Calculated properties

[r²SCAN+rVV10] Ir₂BiSb₅ [C2/m]: energy of formation = -0.32 eV/atom
[r²SCAN+rVV10] (010) Zn₃SbTe₂ surface [Cmc2₁]: work function = 5.44 eV
[r²SCAN+rVV10] (0001) CsRbPt surface [P6₃/mmc] (remark: may be polar): surface energy = 0.45 J/m2
[r²SCAN] PbPtTeO₆ [P-31c]: shear modulus = 46 GPa, Young's modulus = 121 GPa
[r²SCAN] yttrium sulfide fluoride [P2₁3]: net moment = 0.00 μB/atom
[HSE] La₄Si₂PO₈Cl [P2₁]: calculated least direct gap = 2.89 eV, calculated band gap with spin-orbit coupling = 2.84 eV
[r²SCAN] BiPtTe [P2₁3]: bulk modulus = 95 GPa
[r²SCAN+rVV10] Ba₆AgS₅ [C2/m]: shear modulus = 20 GPa, Young's modulus = 52 GPa
[r²SCAN] HgTi3S4 [P2]: energy of formation = -1.39 eV/atom
[r²SCAN] SrTaN₂ [R-3m]: bulk modulus = 197 GPa
[HSE] AgBSe₂ [I-42d]: calculated least direct gap = 2.56 eV, calculated band gap with spin-orbit coupling = 2.52 eV
[r²SCAN] Co2TiGa [Fm-3m], (331) surface: work function = 4.00 eV
[r²SCAN] Li₃In₅O₉ [Cm]: net moment = 0.00 μB/atom
[HSE] dibarium germanate [Pna2₁]: calculated band gap = 5.74 eV
[learned potential, on a structure that it relaxed and DFT didn't] Sc2ZrRu2Zn2 [I4/mmm], (001) surface, slab: large: adsorption energy of H by a learned potential, on a structure that it relaxed and DFT didn't = -0.51 eV, adsorption energy of CO by a learned potential, on a structure that it relaxed and DFT didn't = -2.78 eV, adsorption energy of H less that of CO by a learned potential, on a structure that it relaxed and DFT didn't = 2.27 eV
[r²SCAN+rVV10] ordered Sn₀.₅Ge₀.₅Te [Pm]: density = 6.15 g/cm³, energy above competing phases = 34 meV/atom, cohesive energy = 3.28 eV/atom
[r²SCAN] Lu2TaSnC2 [P63/mmc]: shear modulus = 103 GPa, Young's modulus = 248 GPa
[r²SCAN+rVV10] Cs2Cd6S7 [P-421m], (100) surface: ionization energy = 5.37 eV
[r²SCAN] (150) Nb₂ZnN surface [Cmcm]: work function = 3.64 eV
[r²SCAN] KC₃ON₄H [P2₁/c]: bulk modulus = 31 GPa
[RPBE] GeIr4Te7 [R3], (10-11) surface, slab: large: adsorption energy of H by RPBE = -0.65 eV, adsorption energy of O by RPBE = 1.43 eV, adsorption energy of H less that of O by RPBE = -2.08 eV
[r²SCAN] ScBeAlC₂ [P3m1]: volume = 10.3 Å³/atom
[r²SCAN] Sc10V10C19 [R-3m]: volume = 10.9 Å³/atom
[HSE06+D3] InNHF [P2₁]: calculated least direct gap = 2.99 eV, calculated band gap with spin-orbit coupling = 2.93 eV, density = 5.64 g/cm³, energy above competing phases = 31 meV/atom
[r²SCANh] In₁₅Ga₁₆Sn₂P₃₁ [R3m], no spin: density = 4.51 g/cm³
[r²SCAN] cubic spinel zinc orthogermanate [Fd-3m]: energy of formation = -1.71 eV/atom
[the study of a defect in HSE06 (with r²SCAN+rVV10's lattice and size correction)] alpha-molybdic oxide [Pnma], interstitial H (Hᵢ): interstitial hydrogen's donor level below the conduction-band bottom, by HSE06 = 1.06 eV, defect's acceptor level by HSE06, above the valence-band top = 3.29 eV, defect's deepest level by HSE06, from the nearer band edge = 1.06 eV, formation energy of interstitial H⁺ at the valence-band top, from H2 gas, by HSE06 = -2.25 eV
[r²SCAN] V₅S₉ [P-1]: energy of formation = -1.10 eV/atom
[r²SCAN] ScHf₃N₄ [Cmmm]: volume = 11.5 Å³/atom
[r²SCAN] BaBe₂N₂ [I4/mcm]: net moment = 0.00 μB/atom
[r²SCAN] ErTmAu₂ [Fm-3m] (remark: 4f moments left out): net moment = 0.00 μB/atom
[r²SCAN] MnAlGe [P4mm], (102) surface: surface energy = 1.32 J/m2